DFT results

We ran r2SCAN on MgZnSn2As4 [Pc] (on the lattice of MgZnGe2As4) (remark: without LO-TO splitting) and found that its highest zone-center phonon is 355 cm⁻¹.

We ran PET-OMAD-S (machine-learned potential) on Sn4BN3 [Pm-3m] (remark: without LO-TO splitting) and found that its highest zone-center phonon is 524 cm⁻¹.

We ran PET-MAD-S 1.6 (machine-learned potential) on W3SiGe5 [C2] ([001], [010] shear strain component = +1.8%) (remark: without LO-TO splitting) and found that its highest zone-center phonon is 354 cm⁻¹.

We ran PBEsol on Cd4MnSe2Te3 [Imm2] (remark: not the ground state; without LO-TO splitting) and found that its highest zone-center phonon is 196 cm⁻¹.

When dimolybdenum nitride [R-3m] (under 8 GPa pressure) is calculated with r2SCAN (remark: without LO-TO splitting), the highest zone-center phonon is 651 cm⁻¹.

We ran r2SCAN+rVV10 on Ge2O3 [R-3] (remark: without LO-TO splitting) and found that its highest zone-center phonon is 719 cm⁻¹.

We ran r2SCAN on MgMoN2 [P63/mmc] (+4.5% biaxial strain in the (10-10) plane) (remark: without LO-TO splitting) and found that its highest zone-center phonon is 734 cm⁻¹.

When Ag3As11 [Cm] (+2% biaxial strain parallel to (001), zero out-of-plane strain) is calculated with MACE-MPA-0 (machine-learned potential) (remark: without LO-TO splitting), the highest zone-center phonon is 234 cm⁻¹.